1. BaCu2Se2 in I4/mmm, holes: r²SCAN with spin–orbit coupling (remark: The undoped crystal's own electrons and holes change the coefficient by 10 μV/K or more up to 10¹⁸ per cm³ at 600 K and up to 10¹⁹ at 900 K, and the second set's often at heavier doping and lower temperature too. Those values, of which some even have their sign reversed, hang on the gap, and on giving electrons and holes the same relaxation time. r2SCAN usually makes a gap too narrow. HSE06 gives these bands a gap of 1.16 eV) thermopower at 600 K for a doping level of 1e+18 cm⁻³ 491 uV/K, thermopower at 600 K for a doping level of 1e+19 cm⁻³ 535 uV/K, thermopower at 600 K for a doping level of 1e+20 cm⁻³ 345 uV/K, thermopower at 600 K for a doping level of 1e+21 cm⁻³ 176 uV/K